## ZrPtSe4 (P21/m)
r2SCAN meta-GGA results
remark: doubtful: it includes the strain energy of another functional's geometry
formation energy from the elements: -1.0 eV per atom

## ZrWTe4 (P2/m, No. 10)
rev-vdW-DF2 results
volume per atom: 27 A^3/atom

## Ga2Al2P3As (Amm2, No. 38), uniaxial [010] strain of -1.2%
DFT (PBE) results
maximum distance from Al to its first-shell neighbors: 2.439 angstrom
mean transverse normal strain: 0.280 %

## In3BN4 (P3m1, No. 156)
GW (G₀W₀@PBE) results
calculated E_gap: 0.7 eV